* Ti-Cr-Sn compound TiCrSn$_{4}$ in #22: r2SCAN density 7.30 g/cm³, energy above competing phases 94 meV/atom, cohesive energy 3.57 eV/atom, states at Fermi level 0.55 per eV per atom